Simulation summary

rev-vdW-DF2//PBE0-D3(BJ) predicts that the gas-phase reaction SiCl3OCH3 → SiCl3OCH2 + H (remark: not checked against measurements) has a reaction enthalpy at 298 K of 407.2 kJ/mol.
r2SCAN gives Gd on In's site in ZnInGaO4 (R3m) a Bader charge of the Gd atom (defect charge 0) of 2.21 e.
r2SCAN gives P migration by the vacancy mechanism in 4H-SiC (P63mc) (path: the lowest for long-range travel within one plane, on Si's site, paired with a vacancy of Si, charge -2) (remark: a rival form or path lies close; not checked against measurements) a migration volume (positive if pressure raises the barrier) of -0.5 Å³.
rev-vdW-DF2 gives dissociation of adsorbed SiF₃I into adsorbed SiF₃ and an adsorbed I atom on Ni-terminated δ-Ni₂Si(100) (axes b < a < c) (remark: this method missed its lab check; DFT didn't follow the whole path) an activation barrier from the adsorbed reactant of 0.29 eV and an energy of the transition state relative to the gas-phase reactant of -0.50 eV.